Computed values

1. a Si vacancy near the interface of SiO2 on Si(111), 3.8 Å into the Si from interface 2, at a site bonded to 4 Si: r²SCAN (remark: one site in one model; shallow levels aren't counted; a nearby site is lower; a lower state of another sort isn't counted; includes a wider rearrangement of the stack; the defect moves or rebonds away from this site) q for all E_F within the Si band gap 0.00 e
2. (Si2O)≡B in place of (Si2O)≡Si• near the Al₂O₃/Si(001) interface, 0.6 Å into the Si from interface 1, the upper (001) face of Si against Al2O3: HSE06 (remark: one site in one model; shallow levels aren't counted) q for all E_F within the Si band gap 0.00 e
3. interstitial Si near the interface of Si4O5N2 on Si(001), 0.3 Å into the amorphous Si4O5N2 from interface 1, bonded to 1 N + 3 Si at charge +2, bonded to 1 O + 2 Si at charge -2: r²SCAN (remark: one site in one model; shallow levels aren't counted) q for all E_F within the Si band gap 0.00 e
4. P on Si's site near the interface of HfO2/SiO2 on Si(001), 3.1 Å into the Si from interface 1, the upper (001) face of Si against SiO2: r²SCAN (remark: one site in one model; shallow levels aren't counted) q for all E_F within the Si band gap 1 e
5. a Si dangling bond (backed by two Si and one O) with added SH near the interface of HfO2 on Si(001), 0.6 Å into the Si from interface 2, the lower (001) face of Si against HfO2: HSE06 (remark: one site in one model; shallow levels aren't counted; a lower structure may be missing; the passivant also bonds to other atoms) q for all E_F within the Si band gap 0.00 e
6. Si vacancy containing 4 H atoms close to the interface between Si₂N₂O and the underlying Si(001), 3.5 Å into the Si from interface 1: HSE06 (remark: one site in one model; shallow levels aren't counted) q for all E_F within the Si band gap 0.00 e